Calculated properties

crystal, case, functional, remark, "core-level Mo 3d5/2 binding energy (from the Fermi level, calibrated to one measured line) [eV]", core-level Mo 3d5/2 binding-energy shift (relative to the substrate's own line) [eV]
Mo(110) surface with a 1/2 ML (2×1) oxygen overlayer in threefold sites, "surface Mo atom (bonded to O, H and 10 Mo, and to O of the adsorbate; 1.2 Å below the adsorbate-free surface's top heavy atom) beside the adsorbed product of the step H2O → OH* + H* (H2O dissociates at a bond to H), at a coverage of 0.89/nm²", RPBE ΔSCF on r²SCAN+rVV10 geometries, the product may have lower forms, 228.25, 0.35